First-principles data

r2SCAN predicts that an O vacancy holding one H in amorphous InGaZnO4 (charge -1, with H bonded to Zn at 1.64 Å, In at 2.08 Å, and 2.41 Å from the nearest O) (remark: a learned potential made the glass; this method's wavenumbers just missed their lab check) has a highest harmonic wavenumber of H of 1579 cm-1 and a Bader charge of H of -0.46 e.